We ran PBEsol ΔSCF on r²SCAN+rVV10 geometries on a C atom (bonded to H, 2 C and Ru; one of 4 alike) of intact adsorbed Ru(EtCp)2 on pristine (010) facet of Pnma NiSi (smallest lattice constant b) (adsorbed at an areal density of 0.44/nm²) (remark: its lab check passed, but had no case like this; the thin slab distorts; the surface is metastable, as it has a lower form; partly dissociated, with a bond stretched by over 18%) and found that its C 1s core-level binding energy (CLBE, Fermi-level reference, aligned to one measured peak) is 284.77 eV.
When B on Zn's site in ZnTe in F-43m (charge +1, no free-carrier scattering, 1e20 defects/cm³) is calculated with HSE06 (partly with r²SCAN force constants) + T-matrix and Boltzmann transport (remark: the same calculation in r2SCAN missed its lab check on dopants that give free carriers; the defect's scattering is probably a little low), the average phonon-defect scattering rate at 0.5 THz due to force-constant changes only is 0.047 ns⁻¹, the average phonon-defect scattering rate at 1 THz due to force-constant changes only is 1.7 ns⁻¹, the average phonon-defect scattering rate at 1.5 THz due to force-constant changes only is 21 ns⁻¹ and the average phonon-defect scattering rate at 2 THz due to force-constant changes only is 58 ns⁻¹.
When cleavage along the (01-12) plane of hexagonal Mg in P63/mmc (for a stepped cleave in a cell measuring 3.17 by 15.06 Å) is calculated with PBEsol on rescaled r²SCAN geometries (remark: not checked against measurements), the ideal work of separation to form two relaxed surfaces in the most favorable configuration found with r2SCAN is 1.564 J/m^2.
We ran HSE06 hybrid DFT on the point defect Ce_Te in α-TeO2 (remark: this charge state isn't settled) and found that its minimum Ce–O interatomic distance in charge state -3 is 2.32 Å and its magnitude of the Ce displacement from its lattice site for defect charge -3 is 0.51 Å.
We ran HISS on N substituting for O near the a-Al2O3/a-InGaZnO4 interface (layer: amorphous InGaZnO4, distance from interface 2: 1.8 Å, bonded atoms: 2 In + 2 Zn) (remark: one site in one model; includes a wider rearrangement of the stack; not converged with the cell's size; an unsure charge correction; the same calculation in HSE06 missed its lab check) and found that its effective correlation energy U (negative for negative-U behavior), charge state +4 is 1.14 eV, its effective correlation energy U (negative for negative-U behavior), charge state +3 is 0.53 eV and its effective correlation energy U (negative for negative-U behavior), charge state +2 is -1.78 eV.
When a single silver adatom on a bare InAs(110) surface is calculated with transition-state theory on PBEsol with r²SCAN+rVV10's prefactor (remark: the same calculation in r2SCAN+rVV10 missed its lab check on barriers; only a scale, as the barrier is under 3 kT), the adatom hop rate per path along the easy diffusion direction at 250 °C is 8.5e+10 s⁻¹ and the adatom hop rate per path along the easy diffusion direction at 400 °C is 1.6e+11 s⁻¹.
We ran r2SCAN meta-GGA on Cd-doped AlP (F-43m, 7.6×10²⁰ cm⁻³, 3.12% of Al sites substituted) (regularly spaced neutral dopants, constrained to the pristine r2SCAN cell) (remark: not checked against measurements) and found that its mean stress-free linear lattice strain is 0.217 %, its linear lattice strain per unit dopant concentration is 2.86 Å³ and its calculated energy gap change attributable purely to doping-induced lattice strain is 0.012 eV.
We ran DFT (PBEsol) on diffusion of the pair of substitutional Si and a vacancy on Al sites along the (101)[010] symmetric tilt grain boundary in θ-CuAl2 (remark: not checked against measurements; a lower structure of the clean boundary exists) and found that its ΔE_m ([010]) is 0.92 eV, its ΔE_m ([-101]) is 0.92 eV, its lowest-direction migration energy relative to bulk is 0.14 eV and its migration barrier in the easiest direction minus the bulk's, plus the segregation energy is -0.44 eV.
When the 2+/1+ couple of [Co(C5H7O2)(H2O)4] in water (ligand, in any protonation state: acetylacetonate) is calculated with ωB97M-V/C-PCM//B3LYP-D4 with no outer waters and a literature proton hydration energy (remark: the same calculation in ωB97M-V/SMD missed its lab check), the E° vs SHE is 2.21 V.
When the reaction Ru(acac)2(CO)2(g) + AlH(CH3)2(g) → RuAl(s) + 2 CHCCCH(g) + 6 CO(g) + 17/2 H2(g) (acac: acetylacetonate) is calculated with r²SCAN+rVV10//rev-vdW-DF2 (remark: this method missed its lab check, putting depositions too far uphill), the reaction energy (electronic) is 18.33 eV, the free energy change of the reaction at 200 °C, 1 bar of each gas is 6.65 eV, the free energy change of the reaction at 300 °C, 1 bar of each gas is 4.66 eV and the free energy change of the reaction at 400 °C, 1 bar of each gas is 2.66 eV.
When a C atom (in a molecule with no bond to the surface; bonded to 3 H and C) of intact adsorbed SiMe3(OEt) on 0.25 ML O(hcp)/Ru(0001)-(2×2) (adsorbed at an areal density of 0.99/nm²) is calculated with r²SCAN on r²SCAN+rVV10 geometries, the ground-state q_Bader(C) is 0.02 e, the Bader charge of C with the core hole (hole charge included) is -1.12 e and the gain in QTAIM electron population of the adsorbate due to the core hole (exaggerates the charge transfer) is 0.34.
We ran binary-encounter-Bethe (BEB) theory on G0W0 levels//ωB97X-D3(BJ) on gaseous S(OtBu)2 (name: bis(tert-butoxo)sulfur) (remark: not checked against measurements) and found that its electron energy at the peak of the ionisation cross section is 75 eV.
When the elementary step Si3H8(ads) + F(ads) → SiH3SiH2SiH2(ads) + HF(ads) on tetragonal WSi2(112) (Si termination) precovered with 14.5 F nm⁻² (surface cell area 1.24 nm²) is calculated with harmonic transition-state theory on optB88-vdW//rev-vdW-DF2 (remark: the same calculation in rev-vdW-DF2 missed its lab check on clean surfaces' barriers; the surface itself rearranges; the layer rearranges into a lower form than its reference; the layer has a lower arrangement that the search missed; may include a further rebuilding of the surface), the log10 k_fwd (s⁻¹ per site, unit coverages) at 200 °C is -8.1, the log10 k_fwd (s⁻¹ per site, unit coverages) at 300 °C is -4.7 and the log10 k_fwd (s⁻¹ per site, unit coverages) at 400 °C is -2.2.
We ran PBEsol on r²SCAN geometries on interstitial Ru in amorphous As2Se3 (averaged over cells with only the lowest-energy site of each counted) (remark: not checked against measurements; a learned potential made the glass; charge or spin leaves the guest in some cells; the guest binds to a flaw of the glass in some cells; this method may prefer other sites) and found that its (2+/0) transition level above the valence band is 0.26 eV.
When the C_O–La_Zr pair in monoclinic ZrO2 (charge 0, spin 1/2, on the O site with 4 Zr at a mean 2.21 Å, about C1 symmetry, nucleus: O with 3 Zr at 2.03 to 2.16 Å, 4.55 Å from the atom with the most spin) is calculated with r²SCAN on HSE06 geometries (remark: in a test radical the isotropic part was over 25% off the all-electron value), the a_iso(¹⁷O) is -12.4 MHz and the A_dip(¹⁷O) (A∥ = A_iso + 2A_dip) is -2.58 MHz.
We ran LAK on r²SCAN geometries on rutile GeO2 (P42/mnm) doped with Mo on 6.25% of the Ge sites (2.2×10²¹ cm⁻³) (regularly spaced neutral dopants, constrained to the pristine r2SCAN cell, no SO coupling) (remark: not checked against measurements) and found that its ⟨E⟩ − E_VBM of the lowest minority-spin Mo d conduction-band level is 3.88 eV, its bottom of the lowest minority-spin Mo d level in the conduction band, above the valence band edge is 3.72 eV, its top of the lowest Mo d level for minority spin inside the conduction band, VBM-referenced is 3.98 eV, its filling of the lowest minority-spin molybdenum d level in the conduction band is 0.0 % and its Mo site-projected fraction of the lowest minority-channel Mo d-like CB state is 80 %.